Formula	Symmetry	Functional	Result
YNi2Ga5	Immm	r2SCAN meta-GGA	highest zone-centre line's slope with pressure 3.20 cm⁻¹ per GPa; highest zone-centre line's Grüneisen parameter 1.09; highest Raman-active line's slope with pressure 4.00 cm⁻¹ per GPa; least Grüneisen parameter of a zone-centre line above 50 cm⁻¹ 1.09; bulk modulus under hydrostatic pressure 107 GPa
TiGeO4	Cmmm	r2SCAN meta-GGA	highest zone-centre line's slope with pressure 5.25 cm⁻¹ per GPa; highest zone-centre line's Grüneisen parameter 1.50; highest Raman-active line's slope with pressure 5.25 cm⁻¹ per GPa; least Grüneisen parameter of a zone-centre line above 50 cm⁻¹ -4.02; bulk modulus under hydrostatic pressure 236 GPa; highest vibration at Γ, without the longitudinal shift 826 cm⁻¹
InGeTe3	R-3	r²SCAN+rVV10	highest zone-centre line's slope with pressure 3.26 cm⁻¹ per GPa; highest zone-centre line's Grüneisen parameter 0.26; highest Raman-active line's slope with pressure 3.26 cm⁻¹ per GPa; least Grüneisen parameter of a zone-centre line above 50 cm⁻¹ 0.06; bulk modulus under hydrostatic pressure 23 GPa; highest vibration at Γ, without the longitudinal shift 283 cm⁻¹
211 MAX phase Ta2AlC	-	r2SCAN meta-GGA	highest zone-centre line's slope with pressure 3.26 cm⁻¹ per GPa; highest zone-centre line's Grüneisen parameter 1.02; highest Raman-active line's slope with pressure 1.51 cm⁻¹ per GPa; least Grüneisen parameter of a zone-centre line above 50 cm⁻¹ 1.00; bulk modulus under hydrostatic pressure 209 GPa; highest vibration at Γ, without the longitudinal shift 667 cm⁻¹
CuCd2InS4	I-42m	DFT (PBEsol)	highest zone-centre line's slope with pressure 6.73 cm⁻¹ per GPa; highest zone-centre line's Grüneisen parameter 1.51; highest Raman-active line's slope with pressure 6.73 cm⁻¹ per GPa; least Grüneisen parameter of a zone-centre line above 50 cm⁻¹ -1.96; bulk modulus under hydrostatic pressure 68 GPa; highest vibration at Γ, without the longitudinal shift 304 cm⁻¹
AgCdInSe3	I-42d	r²SCAN+rVV10	highest zone-centre line's slope with pressure 4.88 cm⁻¹ per GPa; highest zone-centre line's Grüneisen parameter 1.18; highest Raman-active line's slope with pressure 5.31 cm⁻¹ per GPa; least Grüneisen parameter of a zone-centre line above 50 cm⁻¹ -1.71; bulk modulus under hydrostatic pressure 54 GPa; highest vibration at Γ, without the longitudinal shift 223 cm⁻¹